{"compound": "pristine iridium (111) substrate", "system": "surface Ir atom (bonded to H and 9 Ir; 0.1 Å above the adsorbate-free surface's top heavy atom) beside the adsorbed product of the step Pt(MeCp)Me3 → C9H15Pt* + H* (Pt(MeCp)Me3 dissociates at a C-H bond of the ring's methyl), adsorbed at a surface density of 0.98 × 10¹⁴ per cm²", "method": "PBEsol ΔSCF on r2SCAN+rVV10 geometries", "remark": "its lab check passed, but had no case like this; the product may have lower forms", "core-level Ir 4f7/2 binding energy (from the Fermi level, calibrated to one measured line) [eV]": 60.56, "core-level Ir 4f7/2 binding-energy shift (relative to the substrate's own line) [eV]": -0.25}